Computed values

Within DFT (LDA), In4SnO8 in C2/m (remark: doubtful) is found to have a harmonic mean of the directional hole effective masses of 3.658 m0.

Within BLYP, ordered CaC2N2Se1.5S0.5 in No. 1 is found to have a harmonic mean of the directional hole effective masses of 2.748 m0.

Within hybrid DFT (HSE06), Ba3GeO5 in No. 215 (remark: doubtful) is found to have a harmonic mean of the directional hole effective masses of 1.026 m0.

Within DFT (r2SCAN), Ge2HfO8Sn in No. 65 is found to have a harmonic mean of the directional hole effective masses of 1.530 m0, a Hill shear modulus of 121.5 GPa, an isotropic Young's modulus in the Voigt–Reuss–Hill (VRH) scheme of 311.1 GPa, a Hill-averaged Poisson ratio of 0.280 and a polycrystalline longitudinal sound velocity of 7.384 km/s.

ordered Mg0.25Zn0.75Se in No. 6 was studied in WC, where its harmonic mean of the directional hole effective masses equals 0.305 m0.

BaCd2O5Sr2 in No. 12 was studied in DFT-PBEsol (remark: doubtful), where its harmonic mean of the directional hole effective masses equals 1.461 m0.

Within MS2, PbMg3TeSSe2 in Cm (remark: doubtful) is found to have a harmonic mean of the directional hole effective masses of 0.914 m0.

Within r2SCAN+rVV10, ordered Ba2CdSb1.5P0.5 in No. 8 is found to have a harmonic mean of the directional hole effective masses of 0.393 m0.

ordered In0.4Ga0.6As0.8P0.2 in No. 8 was studied in DFT (r2SCAN), where its harmonic mean of the directional hole effective masses equals 0.104 m0, its ω_max(Γ) of the simulation cell equals 347.1 1/cm and its mixing energy relative to Ga5As4P and In5As4P in the Imm2 structure equals 19.30 meV per atom.

Within TASK, LiAuAs2 in C2/m is found to have a harmonic mean of the directional hole effective masses of 0.292 m0.

Within mBEEF, LiAgGa2S4 in I-42m (remark: doubtful) is found to have a harmonic mean of the directional hole effective masses of 1.063 m0.

CaF4Tl2 in No. 139 was studied in DFT-PBEsol, where its harmonic mean of the directional hole effective masses equals 1.855 m0.

Within r2SCAN+SOC, AcAs4K2LaLi4 in No. 12 is found to have a harmonic mean of the directional hole effective masses of 0.383 m0.

AlKS2 in No. 15 was studied in AK13 (remark: doubtful), where its harmonic mean of the directional hole effective masses equals 2.751 m0.

Within DFT-PBEsol, YH2S2Cl in P21/m is found to have a harmonic mean of the directional hole effective masses of 0.870 m0 and an ω_max(Γ) of the simulation cell of 2544 1/cm.

Within DFT (r2SCAN), Ba2SrO3 in Immm (remark: doubtful) is found to have a harmonic mean of the directional hole effective masses of 0.974 m0.

SnGe2O6 in P-31m was studied in LDA (VWN) (remark: doubtful), where its harmonic mean of the directional hole effective masses equals 3.924 m0.

Within DFT (r2SCAN), RbScTe2 in No. 164 is found to have a harmonic mean of the directional hole effective masses of 0.317 m0.

Within r2SCAN+rVV10, B2F2O2PbS in No. 8 (remark: doubtful) is found to have a harmonic mean of the directional hole effective masses of 0.906 m0.

AuLaS2 in No. 51 was studied in N12 (remark: doubtful: the gap is so narrow that the bands may be inverted), where its harmonic mean of the directional hole effective masses equals 0.558 m0.

ordered CaAl0.5Ga0.5NbO5 in No. 5 was studied in DFT-PBEsol, where its harmonic mean of the directional hole effective masses equals 2.368 m0.

ordered Rb0.8Li0.2H in No. 166 was studied in r2SCAN-L, where its harmonic mean of the directional hole effective masses equals 1.465 m0.

IrNbSn in No. 216 was studied in DFT (r2SCAN) (remark: doubtful), where its harmonic mean of the directional hole effective masses equals 0.702 m0.

Within WC, LiTiRhSi in F-43m (remark: doubtful) is found to have a harmonic mean of the directional hole effective masses of 1.117 m0.

LuAlTa2O8 in P2/m was studied in DFT (r2SCAN), where its harmonic mean of the directional hole effective masses equals 2.389 m0.

ordered HfCl2I0.5Br1.5 in No. 1 was studied in GAM (remark: doubtful), where its harmonic mean of the directional hole effective masses equals 2.739 m0.

Within DFT (r2SCAN), CdPb3SSe3 in No. 8 is found to have a harmonic mean of the directional hole effective masses of 0.263 m0.

Within DFT (LDA), AlGaInP3 in No. 156 is found to have a harmonic mean of the directional hole effective masses of 0.222 m0.

CsScSSe in R3m was studied in DFT-PBEsol (remark: doubtful), where its harmonic mean of the directional hole effective masses equals 0.497 m0.

Cl3H3SSe2Zr3 in No. 8 was studied in MVS (remark: doubtful), where its harmonic mean of the directional hole effective masses equals 0.767 m0.

FrInS2 in No. 15 was studied in r2SCAN+rVV10, where its harmonic mean of the directional hole effective masses equals 1.250 m0.

Within DFT-PBEsol, BiMgRb in No. 129 is found to have a harmonic mean of the directional hole effective masses of 0.397 m0, a Hill shear modulus of 12.70 GPa, an isotropic Young's modulus in the Voigt–Reuss–Hill (VRH) scheme of 31.43 GPa, an elastic stiffness coefficient c11 of 47.27 GPa and an elastic stiffness coefficient c12 of 7.08 GPa.